Computed values

DFT-PBEsol run on orthorhombic ordered Hf₀.₅Zr₀.₅Zn₂ [Immm] finished: lowest zone-centre optic mode frequency (negative when imaginary) = 17.31 cm-1